Stillinger-Weber (force field) predicts that Zn5CdTe5Se (space group Cm) has a polycrystalline shear modulus in the Voigt-Reuss-Hill approximation of 22.65 GPa, an E$_{VRH}$ of 59.79 GPa, a highest phonon frequency at q = 0 for the cell used in the calculation of 296.6 1/cm, a mixing enthalpy with respect to Cm Cd$_6$Te$_5$Se and Cm Zn$_6$Te$_5$Se of 8.224 meV/atom, a ν$_{VRH}$ of 0.320 and a longitudinal wave speed c$_L$ in a polycrystal of 3.885 km s⁻¹.
SevenNet-0 (machine-learned potential) gives YSbSe (space group I4/mmm) a polycrystalline shear modulus in the Voigt-Reuss-Hill approximation of 21.29 GPa, an E$_{VRH}$ of 57.23 GPa, a C$_{11}$ of 101.1 GPa, a C$_{12}$ of 64.00 GPa, a C$_{13}$ of 32.09 GPa and a C$_{33}$ of 96.43 GPa.
PBEsol predicts that NbLuS4 (space group C2/c) has a polycrystalline shear modulus in the Voigt-Reuss-Hill approximation of 36.27 GPa, an E$_{VRH}$ of 95.09 GPa, a ν$_{VRH}$ of 0.311, a longitudinal wave speed c$_L$ in a polycrystal of 4.930 km s⁻¹, an aggregate shear-wave velocity V$_S$ of 2.583 km s⁻¹ and an elastic Debye temperature θ$_D$ of 316.0 K.
MACE-MPA-0 (machine-learned potential) gives CsK2Tl3I6 (space group Cm) a polycrystalline shear modulus in the Voigt-Reuss-Hill approximation of 4.98 GPa, an E$_{VRH}$ of 12.90 GPa, a highest phonon frequency at q = 0 for the cell used in the calculation of 87.22 1/cm, a mixing enthalpy with respect to R3m KTlI$_2$ and R3m CsTlI$_2$ of 3.624 meV/atom, a ν$_{VRH}$ of 0.296 and a longitudinal wave speed c$_L$ in a polycrystal of 1.951 km s⁻¹.